We ran LDA on a neutral Si antisite on the Ge site (SiGe) (site 11 of 11) in triclinic Ge₁₁Si in No. 1 (in the silicon-rich limit, using a cell of 24 atoms) (remark: doubtful: it includes the strain energy of another functional's geometry) and found that its defect formation energy is 0.2 eV.